Simulation summary

HSE06 on r2SCAN geometries gives a Ga atom (bonded to 4 O; 3.71 Å from the defect) (the higher in coupling of 2 such) at interstitial H (charge -1; as H on metal; nearest metals In at 1.9 Å, In at 1.9 Å, Zn at 3.0 Å, Ga at 3.3 Å and In at 3.4 Å) in amorphous In-Ga-Zn-O (In:Ga:Zn = 2:2:1) (remark: such values missed their lab check; a learned potential made the glass; usually not the lowest form at this charge) a quadrupole coupling C_Q of ⁷¹Ga of -10.9 MHz. rev-vdW-DF2 on r2SCAN+rVV10 geometries gives one NO molecule in low-k organosilicate glass (SiCOH) with a 2:3 CH3:Si ratio (Si₂₇C₁₈O₄₅H₅₄ supercell) (at the bottleneck in one periodic cell, closest contact 2.47 Å between O of the gas and H of the glass, opening centred 1.58 Å from the nearest atom of the undisturbed structure) (remark: not checked against measurements; the glass is a bond-switching model; the search can miss sites where the gas takes an electron or reacts) a barrier to permeation (highest point of the easiest path through the glass, relative to the free gas) of 0.16 eV and a barrier to diffusion (highest point of the easiest path through the glass, relative to the lowest site) of 0.46 eV. r2SCAN with HSE06 band edges predicts that Ti on La's site in hexagonal La2O3 [P-3m1] (remark: less sure for a partly filled d or f shell; r2SCAN misplaces the host's 4f levels; a charge may not be stable; an unsure finite-size correction; the host's gap may be too narrow; this method missed its lab check) has a transition level above valence band (-2/-4) of 5.05 eV, a transition level below conduction band (-2/-4) of 0.23 eV, a transition level above valence band (-4/-5) of 5.11 eV and a transition level below conduction band (-4/-5) of 0.18 eV. ωB97M-V//ωB97X-D3(BJ) gives gaseous ReBr5 (name: rhenium pentabromide) a ground-state spin multiplicity of 3. DFT (r2SCAN) gives an O atom (bonded to 2 In and 2 Zn; 3.72 Å from the defect) at an O vacancy (charge +2; the missing O was bonded to 1 In and 3 Zn; nearest metals Zn at 2.0 Å, Zn at 2.2 Å, In at 2.4 Å, Zn at 2.7 Å and Zn at 3.3 Å) in amorphous ternary oxide containing indium and zinc in a mole ratio of 1 to 2 (remark: not checked against measurements; a learned potential made the glass; includes a lasting rearrangement of the glass; without the cell's charged background, about 0.2 eV higher per unit of positive charge; with the core hole its sign may differ) an initial-state O 1s binding-energy shift (relative to its element's mean in the defect-free film) of -0.39 eV and an initial-state O 1s binding-energy shift (relative to the same atom without the defect) of -0.11 eV. LAK + Boltzmann transport with a constant mean free path predicts that Ni₉Ti₂Zr [#166] (structure optimized with r2SCAN) (remark: not checked against measurements) has a transverse orbital magnetoresistance Δρ/ρ (averaged over three axes, with field times mean free path at 100 T nm) of 1.2 %, a transverse orbital magnetoresistance Δρ/ρ (averaged over three axes, with field times mean free path at 1000 T nm) of 48 %, a longitudinal orbital magnetoresistance Δρ/ρ (averaged over three axes, with field times mean free path at 100 T nm) of 0.48 % and a longitudinal orbital magnetoresistance Δρ/ρ (averaged over three axes, with field times mean free path at 1000 T nm) of 12 %. HSE06 on r2SCAN geometries gives In on Si's site at the 90° Shockley partial in Si [Fd-3m] (Burgers vector 1/6⟨112⟩, line along ⟨110⟩, glide plane (111), core structure: glide set, with the double-period reconstruction, one defect per 15.4 Å of line) (remark: not checked against measurements) a most stable charge state (at the core, Fermi level at mid-gap) of -1 e, a most stable charge state (in the bulk, Fermi level at mid-gap) of -1 e, a transition level above the bulk valence band (0/-1, at the core) of 0.13 eV and a transition level above the bulk valence band (0/-1, in the bulk) of 0.13 eV. ωB97M-V//ωB97X-D3(BJ) predicts that the gas-phase dissociation GeF(NH2)⁺ → Ge(NH2)⁺ + F (remark: not checked against measurements) has a dissociation energy at 0 K of 2.65 eV. HSE06 ΔSCF on r2SCAN geometries predicts that an O atom (neighbours Ga at 1.95 Å (which has 5 O), Ga at 1.99 Å (5 O), Ga at 2.01 Å (5 O), Ga at 2.08 Å (6 O)) in amorphous In-Ga-Zn-O (In:Ga:Zn = 1:4:1) (defect-free, melt-quenched sample 2) (remark: not checked against measurements; a learned potential made the glass) has a core-level O 1s binding-energy shift (relative to its element's mean in the defect-free film) of 0.25 eV. harmonic transition-state theory on rev-vdW-DF2 gives SiH₂N(C(CH₃)(NCH(CH₃)₂))(CH(CH₃)₂)* → SiHN(C(CH₃)(NCH(CH₃)₂))(CH(CH₃)₂)* + H* on the Ni/Si-terminated NiSi(111) surface (remark: this method missed its lab check on barriers; the surface itself rearranges) a log10 of the forward rate constant in s⁻¹ (200 °C) of 10.9, a log10 of the forward rate constant in s⁻¹ (300 °C) of 11.1, a log10 of the forward rate constant in s⁻¹ (400 °C) of 11.3 and a log10 of the backward rate constant in s⁻¹ (300 °C, per site at unit coverages) of 6.6. ωB97M-V//ωB97X-D3(BJ) gives F⁻ production by DEA to gas-phase MgFCl with MgCl as the neutral fragment (remark: not checked against measurements) a thermochemical threshold energy at 0 K of 2.66 eV. rev-vdW-DF2 gives Ta(110) with one Ta atom 2.2 Å below the surface replaced by Cl (Cl moves off-site on relaxation) a height of Cl above the clean surface's top atoms of -2.90 Å, a displacement of Cl from the lattice site of 0.83 Å, a distance from Cl to the nearest Ta of 2.48 Å, a Bader charge of Cl of -0.90 e and a largest displacement of a host atom of 0.16 Å. HISS gives a Ru atom occupying a Ga lattice site in wurtzite GaN (total spin moment of 1 μB in the +2 charge state and 0 μB in the +1 charge state) (remark: from an extrapolated curve; such barriers missed their lab check, and real ones can be far lower) a classical capture barrier from the configuration-coordinate curves (hole capture at charge +1) of 0.00 eV. harmonic transition-state theory on r2SCAN+rVV10//rev-vdW-DF2 predicts that HCOOH* + F* → HCOO* + HF* on Ru(0001) (remark: the same calculation in rev-vdW-DF2 missed its lab check on barriers; a lower minimum lies just before the saddle) has a log10 of the forward rate constant in s⁻¹ (200 °C, per site at unit coverages) of 13.0, a log10 of the forward rate constant in s⁻¹ (300 °C, per site at unit coverages) of 13.1 and a log10 of the forward rate constant in s⁻¹ (400 °C, per site at unit coverages) of 13.1. HSE06-D3//r2SCAN+rVV10 gives hexafluorobutadiene adsorbed on bare InP(110) (coverage 0.68 per nm², intact) (remark: the same calculation in r2SCAN+rVV10 missed its lab check) an adsorption energy (negative if bound) of -1.15 eV. HSE06 on r2SCAN geometries predicts that an In atom (with a share of the trapped electrons; neighbours O at 2.15, 2.20 and 2.36 Å; nearest metal Ga at 2.71 Å; 1.49 Å from the defect) at an O vacancy (charge 0; the missing O was bonded to 1 In and 2 Ga; nearest metals In at 1.5 Å, Ga at 1.7 Å, Ga at 2.8 Å, Zn at 3.2 Å and Zn at 3.3 Å) in amorphous In-Ga-Zn-O (In:Ga:Zn = 2:1:1) (remark: such values missed their lab check, which had only other elements; a learned potential made the glass) has a quadrupole coupling C_Q of ¹¹⁵In of -433 MHz and a field-gradient asymmetry η of 0.37. r2SCAN+rVV10 on rescaled r2SCAN geometries gives the F interstitial in AlNi [#221] (most favorable position, F surrounded by 2 Al and 2 Ni atoms, with respect to F in gaseous F₂) (remark: not checked against measurements) a solution energy (without zero-point energy) of 0.07 eV and a solution energy (with zero-point energy from r2SCAN) of 0.10 eV. scalar-relativistic r2SCAN predicts that a pair of neutral Fe and Au atoms in vacuum (lowest-energy spin-unrestricted solution found) has an expectation value of S² (0.35 Å apart) of 0.75, an expectation value of S² (0.4 Å apart) of 0.76, an expectation value of S² (0.45 Å apart) of 0.76, an expectation value of S² (0.5 Å apart) of 0.76, an expectation value of S² (0.6 Å apart) of 3.76 and an expectation value of S² (0.7 Å apart) of 3.76. PW6B95-D3(BJ)//ωB97X-D3(BJ) gives the gas-phase reaction MoH2Cp2 + Si(OH)(NH2)3 → MoH(OSi(NH2)3)Cp2 + H2 (second reactant: a molecular model of a silanol on nitride; surface modeled: silicon nitride) (remark: not checked against measurements) a reaction enthalpy at 298 K of 14.5 kJ/mol. DFT (r2SCAN) gives Ca₃Ga₄Ni₄ [#217] a lattice constant a of 7.327 Å. RPBE on rescaled r2SCAN geometries gives the V_Rh–C complex in AlRh [#221] (remark: not checked against measurements) a log10 of the vacancies per host atom needed to trap half of the C (100 °C) of -16.3, a log10 of the vacancies per host atom needed to trap half of the C (400 °C) of -9.4 and a log10 of the vacancies per host atom needed to trap half of the C (800 °C) of -6.2. transition-state theory on rev-vdW-DF2//r2SCAN+rVV10 predicts that the reaction [C4H12NSi]* + Ru(PhEt)(Et-chd) → [C4H12NSi]Ru(PhEt)* + Et-chd (Ru(PhEt)(Et-chd) = (1-ethyl-1,4-cyclohexadiene)(ethylbenzene)ruthenium) at a full inhibitor layer of bis(dimethylamino)dimethylsilane (bound by SiMe2(NMe2)2 + H* → SiC4H12N* + C2H7N; 0.7 per nm²) on SiOCH model surface of methylated a-SiO₂ (2.8 Si-CH₃/nm², 1.4 OH/nm²) (1.45 nm² surface unit cell, gas-phase pressure of 10 Pa) (remark: not checked against measurements; from a constrained structure, not a true saddle; one patch of a glass that a learned potential made; other bonds change too; the slab may have a lower form; with estimated vibrations) has a log10 of the net rate per site in s⁻¹, ignoring competing reactions (150 °C) of -29.8, a log10 of the net rate per site in s⁻¹, ignoring competing reactions (250 °C) of -24.6 and a log10 of the net rate per site in s⁻¹, ignoring competing reactions (350 °C) of -21.1. PBE0-D3(BJ)//ωB97X-D3(BJ) gives the gas-phase dissociative ionization e⁻ + RuO2H2 → Ru(O)H2 + O⁺ + 2 e⁻ (remark: not checked against measurements) a thermochemical threshold energy at 0 K of 18.95 eV. B3LYP-D4/C-PCM gives the first intermediate (IM1) of the aqueous Si(OH)₂F-OSi(OH)₃ + H₂SO₄ reaction (Si–O cleavage, SiO₂ cluster model) (3 further explicit waters, etchant at 1 mol/L, its parts already together, associative path; at this point: adduct) a Si-O distance (bond to the leaving group) of 1.654 Å. B3LYP-D4/C-PCM with no outer waters predicts that [Ga(C₄H₄O₆)(H₂O)₄]+ in water (octahedral, singlet, ligand bound by 1 alcohol O and 1 carboxyl O, protonated at alcohol O and carboxyl O; ligand, in any protonation state: L-tartrate) has a O-H bond length of the most positive H of 0.974 Å, a zero-point energy of 509.2 kJ/mol and a coordination number of Ga of 6. r2SCAN+rVV10 predicts that wurtzite Al₀.₆₇Sc₀.₃₃N with Be on 6.25% of the cation sites and compensating vacancies on 2.08% of the N sites (unstressed, disorder represented by a single Al₂₉Sc₁₆Be₃N₄₇ quasirandom cell) (remark: this method missed its lab check) has an electromechanical coupling kt² of 22.2 %. r2SCAN+rVV10 gives a (100) slab in vacuum with 8 cation layers cleaved from bulk rock-salt MgO (space group Fm-3m) (2×2 supercell, 4 H₂O adsorbed on each surface per 35 Å² cell) (remark: not checked against measurements) an energy relative to the bulk rock salt (Fm-3m) phase and free H2O at 0 K of -70.4 meV per cation. rev-vdW-DF2 predicts that the reaction CH2C(C)CH2* + O* → CH2C(C)CH* + OH* on Mo(111) has a C-H distance in the transition state (breaking bond) of 1.45 Å, a H-O distance in the transition state (forming bond) of 1.27 Å, a magnitude of the transition state's imaginary frequency (rigid slab) of 1428 cm-1, a net Bader charge on the adsorbate in the transition state of -2.39 e and a zero-point correction to the forward barrier of -0.12 eV. ωB97M-V/SMD//B3LYP-D4 with no outer waters predicts that [Y(OH)₄(H₂O)₂]⁻ in aqueous solution (geometry: distorted octahedral, multiplicity: 1) has an intrinsic atomic orbital charge on Y of 1.35 e, a mean intrinsic atomic orbital charge per water ligand of 0.04 e, a mean intrinsic atomic orbital charge per hydroxide ligand of -0.61 e and an intrinsic atomic orbital charge on the most positive H of 0.413 e. scalar-relativistic r2SCAN predicts that a pair of neutral Zn and Cd atoms in vacuum (lowest-lying electronic state obtained) (remark: the basis may hold a barely bound electron too tightly) has a highest occupied orbital energy (0.3 Å apart) of -0.90 eV. PBE0-D3(BJ)//ωB97X-D3(BJ) gives the gas-phase ion-pair formation e⁻ + InMe2(hfac) → InMe2⁺ + hfac⁻ + e⁻ (hfac: hexafluoroacetylacetonato) (remark: not checked against measurements) a thermochemical threshold energy at 0 K of 6.16 eV. ωB97M-V//ωB97X-D3(BJ) predicts that the gas-phase dissociative electron attachment e⁻ + BuPO3H2 → CH2CH2P(O)(OH)2 + C2H5⁻ (parent molecule: butylphosphonic acid) (remark: not checked against measurements) has a thermochemical threshold energy at 0 K of 3.99 eV.